First-principles data

According to MACE-MPA-0 (machine-learned potential), cubic ThB6 (Pm-3m) (-0.8% isotropic strain within the (001) plane) has a wavenumber of the lowest-lying optical phonon at the Brillouin zone centre (negative if imaginary) of 141.0 cm-1. At the PET-OMAD-S (machine-learned potential) level, rhombohedral Sn2GeSi (R3m) (under an applied pressure of 0.5 GPa) shows a wavenumber of the lowest-lying optical phonon at the Brillouin zone centre (negative if imaginary) of 39.42 cm-1. At the DFT (PBE) level, tetragonal BaTiO3 (P4mm) (-3.6% biaxial strain in the (001) plane) shows a wavenumber of the lowest-lying optical phonon at the Brillouin zone centre (negative if imaginary) of 149.9 cm-1, a mean high-frequency relative permittivity of 5.290, an isotropically averaged refractive index n(λ → ∞) of 2.300 and a Δn (ne − no) of -0.221. Measurements on unstrained BaTiO3 (P4mm) find an electronic permittivity of 5.8 (square of refractive index) and a size of the birefringence of 0.097 (single crystal, at 450 nm). Measurements on unstrained BaTiO3 (perovskite, P4mm) find a refractive index of 2.4. At the MACE-MPA-0+D3(BJ) (machine-learned potential) level, InGaS2 (R3m) (+2% biaxial strain in the (0001) plane, other dimensions held) shows a wavenumber of the lowest-lying optical phonon at the Brillouin zone centre (negative if imaginary) of 65.72 cm-1. According to PET-OMat-S (machine-learned potential), monoclinic SnPdAuAg (Pm) has a wavenumber of the lowest-lying optical phonon at the Brillouin zone centre (negative if imaginary) of 39.43 cm-1. At the MACE-MPA-0 (machine-learned potential) level, orthorhombic CoPtB2 (Pmn21) shows a wavenumber of the lowest-lying optical phonon at the Brillouin zone centre (negative if imaginary) of 70.95 cm-1. According to DFT (PBE), wurtzite InAs (-1.5% isotropic strain within the (0001) plane) has a wavenumber of the lowest-lying optical phonon at the Brillouin zone centre (negative if imaginary) of 38.67 cm-1. According to MEAM (force field), orthorhombic Ni2FeMn (Pmmm) (remark: not the ground state) has a wavenumber of the lowest-lying optical phonon at the Brillouin zone centre (negative if imaginary) of 125.1 cm-1.